With DFT-PBE, we obtain for Au3Rb3Sb2 (R-3m) (uniaxial strain ε = -2.25% along [0001]) a mean electron mass of 0.40 electron masses.

With DFT (LDA), we obtain for Ga4SSe2Te (P3m1) a mean electron mass of 0.09 electron masses.

With GLLB-SC, we obtain for Cl8ScTa (P2) (sheared by +2.25% between the [010] and [100] axes) a mean electron mass of 3.26 electron masses.

Calculations on HfO9Pb3Ti2 (Cmmm) with LAK (remark: doubtful) yield a mean electron mass of 0.82 electron masses.

Calculations on InN5Sc4 (C2/m) ((001) plane strained biaxially by +1%) with DFT (r2SCAN) yield a mean electron mass of 0.43 electron masses.

With rev-vdW-DF2, we obtain for GaO6Sc3 (R3) ((0001) plane strained biaxially by -2%) a mean electron mass of 1.70 electron masses.

Calculations on B-Nb2O5 (C2/c) (+0.8% uniaxial strain along [010]) with DFT-PBE yield a mean electron mass of 1.18 electron masses. In the lab, unstrained Nb2O5 (phase not stated) shows an electron mass of 3 m_e (density-of-states).

With DFT (LDA), we obtain for GeSi2 (C2/m) (+3% uniaxial strain along [100], other dimensions held) (remark: doubtful: the gap is so narrow that the bands may be inverted) a mean electron mass of 0.21 electron masses.

Calculations on OSeZr (P-4m2) with DFT-PBEsol yield a mean electron mass of 0.47 electron masses.

With DFT (r2SCAN), we obtain for beta-Ge3N4 (P63/m) (+2.4% biaxial strain in the (0001) plane, other dimensions held) a mean electron mass of 0.21 electron masses.

With r2SCAN+rVV10, we obtain for O4SnTe (Pnma) a mean electron mass of 1.02 electron masses.

With DFT (r2SCAN), we obtain for CsFeMo2O8 (P-3m1) (remark: doubtful) a mean electron mass of 1.39 electron masses.

With DFT-PBE, we obtain for Ba2O6ScTa (P4/mmm) (remark: doubtful) a mean electron mass of 0.46 electron masses.

With DFT (LDA), we obtain for O8ScTa2Y (P2) (+1.5% [100] uniaxial strain, lateral dimensions fixed) (remark: doubtful) a mean electron mass of 2.93 electron masses.

Calculations on Sc2AlIn3N6 (C2/m) (+3.38% shear strain between [100] and [010]) with DFT (LDA) (remark: doubtful) yield a mean electron mass of 0.24 electron masses.

With DFT-PBE, we obtain for MgO2Zn (R-3m) (+2% biaxial strain parallel to (0001), zero out-of-plane strain) a mean electron mass of 0.25 electron masses.

With PBEsol+D3(BJ), we obtain for CdIn2Se2Te2 (C2) (+3% [100] uniaxial strain, lateral dimensions fixed) a mean electron mass of 0.08 electron masses.

Calculations on Al2N4ScY (P2/m) with DFT-PBE (remark: doubtful) yield a mean electron mass of 0.35 electron masses.

Calculations on GeN8Si5 (Pm) (+2% [100] uniaxial strain, lateral dimensions fixed) with DFT-PBE yield a mean electron mass of 0.45 electron masses.

With GLLB-SC, we obtain for NSc (P6_3/mmc) ((0001) plane strained biaxially by +0.75%) a mean electron mass of 0.45 electron masses.

Calculations on emplectite (BiCuS2) ((001) plane strained biaxially by +2.4%) with DFT-PBE yield a mean electron mass of 0.37 electron masses.

With LAK, we obtain for InGa3Al2N6 (Pm) a mean electron mass of 0.23 electron masses.

Calculations on ScTaO4 (I41/a) (+1.12% shear strain between [110] and [001]) with DFT-PBE (remark: doubtful: the result may have an error that comes from the set-up or the analysis) yield a mean electron mass of 1.74 electron masses.

With PBE+D3(BJ), we obtain for KNa2Se3 (Amm2) (remark: doubtful: the gap is so narrow that the bands may be inverted) a mean electron mass of 0.33 electron masses.